First-principles data

DFT (PBEsol) run on V5MoMn4 intermetallic in P4/mmm, #123 finished: DOS within ~0.2 eV of EF = 0.604 states/eV per atom
r2SCAN meta-GGA run on IrCo4 intermetallic in I4/mmm, #139, (001) face, 8.5 Å film finished: DOS within ~0.2 eV of EF = 0.814 states/eV per atom, electron spin polarization in an energy window around EF = -40.84 %, largest single-site spin moment (m_max) = 2.008 μB
HSE06 hybrid DFT run on TaIrAl intermetallic in P-62m, #189, (10-10) face, 12.8 Å film (remark: doubtful: it includes the strain energy of another functional's geometry) finished: surface energy per unit area = 2.84 J m⁻²
DFT (PBEsol) run on RbKZnSi in Amm2 finished: hole effective mass (harmonic mean over directions) = 1.127 m_0, G_VRH = 8.28 GPa, VRH Young's modulus = 21.46 GPa, maximum phonon frequency at Γ (simulation cell) = 349.4 cm^-1, ν (Hill average) = 0.296, polycrystalline longitudinal elastic wave velocity vl = 3.151 km s⁻¹
BEEF-vdW run on ScNi2Pt2Zn intermetallic in Imm2, #44 finished: theoretical bandgap = 0.00 eV
OFR2 run on NiAgZn4 in C2/m, (100) surface, 8.6 Å film (remark: doubtful) finished: DOS within ~0.2 eV of EF = 0.358 states/eV per atom
HSE06 hybrid DFT run on ScIn4AlN6 in C2, neutral N vacancy (next to 3 In and 1 Sc), 36-atom cell finished: theoretical widest DOS gap near the Fermi level EF = 1.376 eV, theoretical highest occupied to lowest unoccupied eigenvalue gap = 0.401 eV, total magnetization of the cell = 1 μB, largest single-site spin moment (m_max) = 0.084 μB
r2SCAN meta-GGA run on calcium nickel gallium silicide (Ca2Ni3GaSi4) in C222, #21 finished: a-axis length = 5.597 Å, unit-cell parameter b = 5.601 Å, lattice constant c = 9.896 Å
DFT (PBEsol) run on lanthanum palladium germanide (LaPdGe2) in Cmcm, #63 finished: elastic-constant Debye temperature TD = 285.2 K
rMS-RPBEl run on In3SbS6 in P2_1/m, #11 (remark: doubtful: it includes the strain energy of another functional's geometry) finished: ΔHf = -0.37 eV per atom
DFT-LDA run on Au3Cu intermetallic in Pmmm, #47 (remark: doubtful: it includes the strain energy of another functional's geometry) finished: ΔHf = -0.01 eV per atom [expt.: Au3Cu (phase not stated): formation enthalpy -16.1 kJ/mol, or -0.0417 eV/atom (298 K)]
HISS run on Ti6BP2 in P-62m, #189, neutral P vacancy defect, 27-atom cell finished: DOS within ~0.4 eV of EF = 0.378 states/eV per atom
HSE06 hybrid DFT run on SrPdNiZn intermetallic in R3m, #160, neutral Zn-on-Pd antisite, 32-atom cell finished: DOS within ~0.4 eV of EF = 0.355 states/eV per atom
EAM (force field) run on AgCu4Al3 intermetallic in P3m1, #156, (11-20) face, 5.5 Å film finished: surface energy per unit area = 1.33 J m⁻²
PET-OMat-S (machine-learned potential) run on Ru7Ge2Si5 in P4/mmm, #123 finished: C44 = 76.48 GPa, ν (Hill average) = 0.308
r2SCAN meta-GGA run on lutetium telluride (Lu2Te3) in R-3, #148, (11-20) face, 3.7 Å film finished: E_vac − E_CBM = 3.83 eV